r²SCAN+rVV10 run on Sr3P [R-3m] finished: absorption of a small sphere in water (400 to 700 nm) = 27 μm²/μm³, absorption of a small sphere in water (700 to 1350 nm) = 18 μm²/μm³
r²SCAN+U run on Rb3AgPu2O9 [P-3m1] finished: nearest neighbours (Pu–O) = 1.93 Å, nearest neighbours (Ag–O) = 2.40 Å, nearest neighbours (Rb–O) = 3.00 Å